We ran ωB97M-V//ωB97X-D3(BJ) on dissociative electron attachment to gas-phase SiCl2Br yielding SiClBr⁻ + Cl (remark: not checked against measurements) and found that its Eth (thermochemical, 0 K) is 1.51 eV.
When the gas-phase dissociative electron attachment e⁻ + PHMe2 → PHMe + CH3⁻ is calculated with PBE0-D3(BJ)//ωB97X-D3(BJ) (remark: not checked against measurements), the Eth (thermochemical, 0 K) is 3.07 eV.
We ran B2GP-PLYP-D3(BJ)//ωB97X-D3(BJ) on the gas-phase dissociative electron attachment e⁻ + ZrCp → Zr⁻ + Cp (remark: not checked against measurements; a ground state's spin is unsure; an atom's spin-orbit lowering may be too small) and found that its Eth (thermochemical, 0 K) is 3.90 eV.
When the gas-phase dissociative ionization e⁻ + MoCl4(NEt2) → MoCl4⁺ + NEt2 + 2 e⁻ is calculated with r2SCAN-D4//ωB97X-D3(BJ) (remark: not checked against measurements), the Eth (thermochemical, 0 K) is 10.42 eV.
We ran ωB97M-V//ωB97X-D3(BJ) on dissociative electron attachment to gas-phase CBr3I yielding CBr2I⁻ + Br (remark: not checked against measurements) and found that its Eth (thermochemical, 0 K) is -0.12 eV.
When dissociative ionization of gaseous CoFCl2 into CoCl2 + F⁺ + 2 e⁻ by electron impact is calculated with B2GP-PLYP-D3(BJ)//ωB97X-D3(BJ) (remark: not checked against measurements), the Eth (thermochemical, 0 K) is 19.99 eV.
We ran ωB97M-V//ωB97X-D3(BJ) on the gas-phase dissociative ionization e⁻ + OCH2CF3 → CF3CH2⁺ (rearranged) + O + 2 e⁻ (parent molecule: 2,2,2-trifluoroethoxyl radical) (remark: not checked against measurements) and found that its Eth (thermochemical, 0 K) is 12.82 eV.
When the gas-phase dissociative electron attachment e⁻ + Nb(OEt)4 → Nb(OEt)3⁻ + OEt is calculated with r2SCAN-D4//ωB97X-D3(BJ) (remark: not checked against measurements; a structure keeps a stray imaginary mode), the Eth (thermochemical, 0 K) is 3.75 eV.
We ran r2SCAN-D4//ωB97X-D3(BJ) on the gas-phase dissociative ionization e⁻ + CF3CH=CHF → CHFCHCF2 + F⁺ + 2 e⁻ (parent molecule: (E)-1,3,3,3-tetrafluoropropene) and found that its Eth (thermochemical, 0 K) is 22.25 eV.
When the gas-phase dissociative ionization e⁻ + C5F12 → n-C4F9⁺ + CF3 + 2 e⁻ (parent molecule: perfluoropentane) is calculated with r2SCAN-D4//ωB97X-D3(BJ), the Eth (thermochemical, 0 K) is 12.47 eV.
We ran B2GP-PLYP-D3(BJ)//ωB97X-D3(BJ) on the gas-phase dissociative ionization e⁻ + Si(iPr)4 → Si(iPr)3⁺ + iPr + 2 e⁻ (remark: not checked against measurements) and found that its Eth (thermochemical, 0 K) is 9.29 eV.
When the gas-phase dissociative ionization e⁻ + Rh(C5Me5)(C2H4) → Rh(C5Me5)⁺ + C2H4 + 2 e⁻ is calculated with B2GP-PLYP-D3(BJ)//ωB97X-D3(BJ) (remark: not checked against measurements), the Eth (thermochemical, 0 K) is 7.86 eV.
We ran B2GP-PLYP-D3(BJ)//ωB97X-D3(BJ) on the gas-phase dissociative ionization e⁻ + GeMe3(vinyl) → GeMe2(vinyl) + CH3⁺ + 2 e⁻ (remark: not checked against measurements) and found that its Eth (thermochemical, 0 K) is 13.12 eV.
We ran ωB97M-V//ωB97X-D3(BJ) on the gas-phase dissociative ionization e⁻ + PhOMe → C7H7O (SMILES [CH2]Oc1ccccc1) + H⁺ + 2 e⁻ (parent molecule: anisole) and found that its Eth (thermochemical, 0 K) is 17.57 eV.
When the gas-phase ion-pair formation e⁻ + MnMe(CO)2 → MnMe(CO)⁻ + CO⁺ + e⁻ is calculated with B2GP-PLYP-D3(BJ)//ωB97X-D3(BJ) (remark: not checked against measurements; spin-contaminated), the Eth (thermochemical, 0 K) is 14.03 eV.
When the gas-phase ion-pair formation e⁻ + SnMe3(NH2) → SnMe2(NH2)⁺ + CH3⁻ + e⁻ is calculated with CCSD(T)//ωB97X-D3(BJ) (remark: not checked against measurements), the Eth (thermochemical, 0 K) is 9.05 eV.
We ran PBE0-D3(BJ)//ωB97X-D3(BJ) on dissociative ionization of gaseous RuOBr2 into RuOBr + Br⁺ + 2 e⁻ by electron impact (remark: not checked against measurements; a ground state's spin is unsure) and found that its Eth (thermochemical, 0 K) is 14.72 eV.
When the gas-phase dissociative electron attachment e⁻ + AlHFCl → AlFCl + H⁻ is calculated with r2SCAN-D4//ωB97X-D3(BJ) (remark: not checked against measurements), the Eth (thermochemical, 0 K) is 2.74 eV.
When the reaction NbOCl(g) + e⁻ → NbO(g) + Cl⁻(g) is calculated with CCSD(T)//ωB97X-D3(BJ) (remark: not checked against measurements; some of this molecule's thresholds have a large triples correction), the Eth (thermochemical, 0 K) is 0.92 eV.
We ran ωB97M-V//ωB97X-D3(BJ) on the gas-phase dissociative electron attachment e⁻ + (SiMeCl2)2 → CH3SiClSiCl2CH3 + Cl⁻ (parent molecule: 1,1,2,2-tetrachloro-1,2-dimethyldisilane) (remark: not checked against measurements) and found that its Eth (thermochemical, 0 K) is 1.20 eV.
We ran B2GP-PLYP-D3(BJ)//ωB97X-D3(BJ) on the gas-phase ion-pair formation e⁻ + InHEt2 → InHEt⁺ + C2H5⁻ + e⁻ (remark: not checked against measurements) and found that its Eth (thermochemical, 0 K) is 8.84 eV.
When dissociative electron attachment to gas-phase WCl producing W⁻ and Cl is calculated with r2SCAN-D4//ωB97X-D3(BJ) (remark: not checked against measurements), the Eth (thermochemical, 0 K) is 3.55 eV.
We ran ωB97M-V//ωB97X-D3(BJ) on the gas-phase electron–C2F5Br collision process yielding the CF3CFBr⁺ fragment ion, a neutral F atom and 2 free electrons (parent molecule: bromopentafluoroethane) and found that its Eth (thermochemical, 0 K) is 13.73 eV.
We ran CCSD(T)//ωB97X-D3(BJ) on the gas-phase dissociative ionization e⁻ + SeH(tBu) → SeH + tBu⁺ + 2 e⁻ (remark: not checked against measurements) and found that its Eth (thermochemical, 0 K) is 9.38 eV.